Computed values

Nb2Pd9Bi (space group P4/mmm) by HSE12s → N(E) within ~0.4 eV of EF 0.459 states/eV per atom
RuAsO4 (space group I41md), N substituting for O (next to 2 As and 1 Ru), 1 in 16 by r²SCAN → N(E) within ~0.4 eV of EF 0.364 states/eV per atom
Au3BiSbSn (space group Cmcm, #63) by r²SCAN → N(E) within ~0.4 eV of EF 0.411 states/eV per atom, Hill shear modulus 18.66 GPa, Hill-averaged Young's modulus 51.96 GPa, Voigt-Reuss-Hill Poisson ratio ν_VRH 0.392, aggregate compressional wave velocity VP 2.964 km/s, transverse wave speed cT in a polycrystalline solid 1.248 km/s
Ge4Nb5Ta (space group P4/m, #83) by PBEsol (remark: doubtful: the average over energy may be far from the value at the Fermi level itself, and can even change the other way) → N(E) within ~0.4 eV of EF 0.570 states/eV per atom